TlGaSeTe (space group R3m), sheet, 2 layers by MACE-MPA-0+D3(BJ) (machine-learned potential) → energy of cleavage 0.39 J m⁻²
orthorhombic NiPdGe2 (space group Pmm2, #25), (110) surface, 9.7 Å thick by r2SCAN (remark: doubtful) → density of electronic states g(E) within roughly 0.2 eV on either side of the Fermi level 0.293 states/eV per atom
orthorhombic BaCl2 (space group Pnma, #62), neutral chlorine vacancy defect (v_{Cl}) (12-fold site), 24-atom simulation cell, Cl-rich chemical potentials by r2SCAN → ΔE_f 4.66 eV
L12 ScAl3 (space group Pm-3m), Ti substituting for Sc, 12.5% Ti by r2SCAN → lattice parameter a 4.069 Å, average distance from the impurity site to the 12 nearest atoms 2.845 Å, ΔV/V (per-atom volumes) -1.285 %
cubic AlN (space group Fm-3m, #225), (110) surface, 8.6 Å thick by PBE → E_vac − E_VBM 4.45 eV [experiment: AlN (P63mc): ionisation energy 9.5 eV (air-exposed epitaxial film, unchanged after sputter and anneal, synchrotron ARUPS)]
LiFeAs (space group P4/nmm), (100) surface, 9.3 Å film by PBEsol (remark: doubtful) → density of electronic states g(E) within roughly 0.2 eV on either side of the Fermi level 0.925 states/eV per atom
PtS2 (space group P-3m1), sheet, 1 layer by PBEsol (remark: doubtful: it includes the strain energy of another functional's geometry) → energy of cleavage 0.11 J m⁻²
orthorhombic Sn8AuPd (space group C222, #21), (010) surface, 5.9 Å thick by PBEsol (remark: doubtful: the k-mesh, or the interpolation on it, may be too coarse) → density of electronic states g(E) within roughly 0.2 eV on either side of the Fermi level 0.188 states/eV per atom